First-principles data

## ZnAuLa2Si2 (P-6m2, no. 187), (11-20) slab, thickness t = 4.3 Å
HSEsol results
DOS within ~0.2 eV of EF: 0.718 states/eV per atom

## Ge2Si2C (Cm, no. 8)
r2SCAN+rVV10 results
DOS within ~0.2 eV of EF: 0.035 states/eV per atom

## NiCoTe4 (C2/m, no. 12), (010) slab, thickness t = 5.7 Å
DFT-r2SCAN results
DOS within ~0.2 eV of EF: 0.720 states/eV per atom

## IrY2Si2 (C2/m, no. 12), (010) slab, thickness t = 6.3 Å
HISS results
DOS within ~0.2 eV of EF: 0.518 states/eV per atom

## Mo2NbSe6 (Cm, no. 8)
r2SCAN+D3(BJ) results
DOS within ~0.2 eV of EF: 0.386 states/eV per atom

## Fe2CoNi3 (Cmmm)
DFT-PBEsol results
DOS within ~0.2 eV of EF: 0.738 states/eV per atom
spin polarization near EF: -55.94 %
largest atomic spin magnetic moment: 2.684 μB

## ZrMnRh2 (Fm-3m), (110) surface, 6.6 Å film
DFT-PBEsol results
DOS within ~0.2 eV of EF: 0.673 states/eV per atom
spin polarization near EF: -1.17 %
largest atomic spin magnetic moment: 4.018 μB

## TaCaBa2O6 (C2/m, no. 12)
DFT-PBEsol results
DOS within ~0.2 eV of EF: 0.972 states/eV per atom
Hill-averaged shear modulus GH: 40.83 GPa
Hill-averaged Young's modulus: 109.2 GPa
Poisson's ratio from the Hill-averaged bulk and shear moduli: 0.338
polycrystalline longitudinal sound velocity: 5.051 km/s
transverse acoustic velocity vT in polycrystalline form: 2.500 km/s

## La6ZnBi2 (P-62m), (10-10) surface, 7.5 Å film
r2SCAN+D3(BJ) results
DOS within ~0.2 eV of EF: 1.633 states/eV per atom

## VTa2Si2 (P4/mbm, no. 127), (100) slab, thickness t = 6.4 Å
DFT-r2SCAN results
DOS within ~0.2 eV of EF: 0.919 states/eV per atom

## Sn5BiSb4 (I4/mmm)
DFT (LDA) results
DOS within ~0.2 eV of EF: 0.571 states/eV per atom

## NiRuLaAs2 (P4/nmm, no. 129), (100) slab, thickness t = 8.5 Å
DFT-HSE06 results
DOS within ~0.2 eV of EF: 0.454 states/eV per atom

## AgPd3 (Pm-3m, no. 221), (111) slab, thickness t = 4.5 Å
DFT-PBEsol results
remark: doubtful
DOS within ~0.2 eV of EF: 1.461 states/eV per atom

## Cu2GeSSe2 (Imm2)
DFT-HSE06 results
DOS within ~0.2 eV of EF: 0.057 states/eV per atom

## Sn2Ag2Ba3 (C2/m, no. 12), (010) slab, thickness t = 4.9 Å
DFT-HSE06 results
DOS within ~0.2 eV of EF: 0.561 states/eV per atom

## Mo2O3, (10-11) film, about 10 Å thick, with S for the outermost O
DFT-PBEsol results
DOS within ~0.2 eV of EF: 0.354 states/eV per atom

## Zn4Pd3Mg2 (C2/m, no. 12)
DFT-r2SCAN results
DOS within ~0.2 eV of EF: 0.281 states/eV per atom

## BiPd2Ca2 (C2/c, no. 15)
vdW-DF results
DOS within ~0.2 eV of EF: 0.444 states/eV per atom

## Cu4Ti3Ge2 (P-62m, no. 189), (10-10) slab, thickness t = 21.2 Å
HISS results
DOS within ~0.2 eV of EF: 0.333 states/eV per atom

## ZnCuMg4 (I422, no. 97)
mBEEF results
remark: doubtful
DOS within ~0.2 eV of EF: 0.304 states/eV per atom

## ordered PdGe0.5Si0.5 (P4mm, no. 99)
OFR2 results
DOS within ~0.2 eV of EF: 0.237 states/eV per atom
Fermi-surface average of vF: 7.480 10⁵ m/s

## La3Bi2Te (P-3m1)
DFT-r2SCAN results
DOS within ~0.2 eV of EF: 0.400 states/eV per atom

## AuNiBaP (P4/nmm, no. 129), (101) slab, thickness t = 11.0 Å
DFT-PBEsol results
DOS within ~0.2 eV of EF: 0.547 states/eV per atom

## Ga3NiRh2 (P4/mmm, no. 123), (101) slab, thickness t = 11.3 Å
SG4 results
DOS within ~0.2 eV of EF: 0.621 states/eV per atom

## hafnium diboride, (10-11) thin film, slab thickness of about 15 Å
DFT-PBEsol results
DOS within ~0.2 eV of EF: 0.184 states/eV per atom

## orthorhombic gersdorffite (nickel arsenide sulfide), (010) slab, thickness t = 11.2 Å
BEEF-vdW results
DOS within ~0.2 eV of EF: 0.609 states/eV per atom

## IrMnMoSi (F-43m, no. 216)
r2SCAN+rVV10 results
remark: doubtful
DOS within ~0.2 eV of EF: 0.281 states/eV per atom
Fermi-surface average of vF: 3.496 10⁵ m/s
spin polarization near EF: 67.60 %
largest atomic spin magnetic moment: 3.085 μB

## HfTiMoCo (F-43m), (110) surface, 4.4 Å film
DFT-r2SCAN results
DOS within ~0.2 eV of EF: 1.132 states/eV per atom

## GaIrYLa (Amm2, no. 38), (010) slab, thickness t = 4.2 Å
BLYP results
DOS within ~0.2 eV of EF: 0.829 states/eV per atom

## Hf6CN5 (Cmmm, no. 65), (010) slab, thickness t = 6.8 Å
WC results
remark: doubtful
DOS within ~0.2 eV of EF: 0.202 states/eV per atom

## WMg3N3 (Cmcm, no. 63), (001) slab, thickness t = 8.9 Å
vdW-DF-cx results
DOS within ~0.2 eV of EF: 0.259 states/eV per atom

## manganese disulphide (P63mc, no. 186), nanosheet, N = 2 layers
rev-vdW-DF2 results
DOS within ~0.2 eV of EF: 0.439 states/eV per atom
spin polarization near EF: -20.10 %
largest atomic spin magnetic moment: 2.713 μB